Calculated properties

* BaMg9Ga2 (I41/amd): r2SCAN volume-normalised absorption cross-section of a small spherical particle in water over 400–700 nm 10 μm²/μm³, volume-normalised absorption cross-section of a small spherical particle in water over 700–1350 nm 2.6 μm²/μm³
* SrCaPdAg (F-43m): r2SCAN volume-normalised absorption cross-section of a small spherical particle in water over 400–700 nm 35 μm²/μm³, volume-normalised absorption cross-section of a small spherical particle in water over 700–1350 nm 7.2 μm²/μm³
* Zr3GeB (Cmcm, no. 63): r2SCAN volume-normalised absorption cross-section of a small spherical particle in water over 400–700 nm 15 μm²/μm³, volume-normalised absorption cross-section of a small spherical particle in water over 700–1350 nm 5.9 μm²/μm³
* CuNiSe3 (C2/m, no. 12): r2SCAN volume-normalised absorption cross-section of a small spherical particle in water over 400–700 nm 22 μm²/μm³, volume-normalised absorption cross-section of a small spherical particle in water over 700–1350 nm 4.5 μm²/μm³
* LuNiSi3 (Cmmm, no. 65): r2SCAN volume-normalised absorption cross-section of a small spherical particle in water over 400–700 nm 12 μm²/μm³, volume-normalised absorption cross-section of a small spherical particle in water over 700–1350 nm 5.5 μm²/μm³
* BaAu4Bi (F-43m, no. 216): r2SCAN volume-normalised absorption cross-section of a small spherical particle in water over 400–700 nm 16 μm²/μm³, volume-normalised absorption cross-section of a small spherical particle in water over 700–1350 nm 3.9 μm²/μm³
* Sr2Ca6Ir (Fm-3m, no. 225): r2SCAN volume-normalised absorption cross-section of a small spherical particle in water over 400–700 nm 55 μm²/μm³, volume-normalised absorption cross-section of a small spherical particle in water over 700–1350 nm 7.8 μm²/μm³
* W2GaSi3 (P4mm, no. 99): r2SCAN volume-normalised absorption cross-section of a small spherical particle in water over 400–700 nm 5.5 μm²/μm³, volume-normalised absorption cross-section of a small spherical particle in water over 700–1350 nm 5.7 μm²/μm³